{"formula": "polar orthorhombic (Pca21) ZrO2 with Ce on 6.25% of the cation sites", "case": "clamped to the polar phase's (001) plane at +2% biaxial strain, in its own lowest orientation, one quasi-random Zr30Ce2O64 cell", "xc": "r2SCAN+rVV10", "ECN(Ce)": 6.7, "average bond distance of Ce to its bonded neighbors [angstrom]": 2.278, "ECN(Zr)": 6.6, "average bond distance of Zr to its bonded neighbors [angstrom]": 2.155, "ECN(O)": 3.3, "average bond distance of O to its bonded neighbors [angstrom]": 2.161}